First-principles data

(2,2'-bipyridine)tetrachloroplatinum(IV) [P-1] by r²SCAN+rVV10 → mean Bader effective charge Q_B of N -1.27 e, mean Bader effective charge Q_B of H 0.12 e, mean Bader effective charge Q_B of Pt 0.71 e, mean Bader effective charge Q_B of C 0.23 e, mean Bader effective charge Q_B of Cl -0.37 e
Sr2NiAuN [P4/mmm] by DFT-r2SCAN → volume-specific absorption cross-section σ_abs/V of a small sphere in H₂O (400–700 nm) 30 μm²/μm³, volume-specific absorption cross-section σ_abs/V of a small sphere in H₂O (700–1350 nm) 8.5 μm²/μm³
Zr2Al [Cmcm] by DFT-r2SCAN → width of the hyperbolic frequency range 0.00 eV, average interband contribution to Im(ε) in the 800–2500 nm range 43
Li2ZnF4 [C2/m] by DFT-r2SCAN → heat of formation -2.90 eV/atom
RaGaSiH [P3m1] by DFT-r2SCAN → effective mass of electrons in the (001) plane 0.24 m₀, m_e* along c 1.1 m₀
Cr3Pd12Al [P4/mmm] by DFT-r2SCAN → avg. Bader vol. (Cr) 10.7 Å³, avg. Bader vol. (Pd) 16.3 Å³, avg. Bader vol. (Al) 7.1 Å³
Nb3Mo [P4/mmm] by DFT-r2SCAN → plasma frequency 8.44 eV, v_F,rms 6.41 ×10⁵ m/s, λ × ρ_0 4.92 ×10⁻¹⁶ Ω m², ω_p,min 8.36 eV, maximum Drude plasma frequency 8.61 eV, resistivity–mean free path product along the best axis 4.85 ×10⁻¹⁶ Ω m²
LaNi2Ge2 [P4/nmm] by DFT-r2SCAN → color coordinate L* 73, CIELAB red-green coordinate a* -2, b* (CIELAB color) 8, chroma C* 8
MgZr5P6 [C2/m] by DFT-r2SCAN → free-carrier plasma energy without interband screening 4.42 eV, minimum unscreened plasma energy over polarizations 3.72 eV, lowest plasmon excitation energy 18.45 eV, total solar absorptance of an opaque surface 49 %, visible light transmittance of a 10 nm film 40 %, width of the hyperbolic frequency range 0.00 eV
elpasolite Cs2NaScF6 [Fm-3m] by DFT-r2SCAN → mean Bader effective charge Q_B of Cs 0.91 e, mean Bader effective charge Q_B of Na 0.91 e, mean Bader effective charge Q_B of Sc 2.23 e, mean Bader effective charge Q_B of F -0.83 e
Rb2In2As2O7 [P-3m1] by DFT-r2SCAN → conduction-band effective mass 0.96 m₀
PbHClF2 [P21/m] by r²SCAN shifted to the HSE06 gap → n_b(589 nm) 1.89, refractive index (589 nm, nearly ⊥ ab plane) 1.93, principal refractive index at 589 nm (5° from a) 2.02
YAg4Au [F-43m] by DFT-r2SCAN → heat of formation -0.23 eV/atom
UMnB4 [Pbam] by DFT-r2SCAN → partial DOS of U 6d states at E_F per eV and U atom 0.12, partial DOS of U 5f states at E_F per eV and U atom 1.22, partial DOS of Mn 3d states at E_F per eV and Mn atom 0.38, partial DOS of B 2p states at E_F per eV and B atom 0.045
BaNi3Ge2 [P63/mmc] by DFT-r2SCAN → plasma frequency 4.47 eV, v_F,rms 4.93 ×10⁵ m/s, λ × ρ_0 13.7 ×10⁻¹⁶ Ω m², ω_p,min 1.84 eV, maximum Drude plasma frequency 5.31 eV, resistivity–mean free path product along the best axis 9.87 ×10⁻¹⁶ Ω m²
BaRh3 [R-3m] by DFT-r2SCAN → volume per atom 19.3 Å³ per atom